Computed values

transition-state theory on r²SCAN+rVV10 (no better than guessing on published processes) predicts that the initial uptake of tetrakis(dimethylamido)hafnium after the inhibitor bis(dimethylamino)dimethylsilane (100 Pa; a layer with a one-molecule gap in each cell wherever it stays) on bare W(110) vs. AlN(0001) with θ(NH$_2$) = 0.75 and θ(NH$_3$) = 0.25 per top Al atom (precursor partial pressure 10 Pa) (remark: this method missed its lab check on sticking probabilities; first steps on ideal surfaces, not a film's selectivity; this approach missed its lab check on selectivity; uptake on W(110) may be too high) has a log10 of the uptake rate on W(110) over that on AlN (150 °C) of 8.2, a log10 of the uptake rate on W(110) over that on AlN (250 °C) of 8.2 and a log10 of the uptake rate on W(110) over that on AlN (350 °C) of 8.2.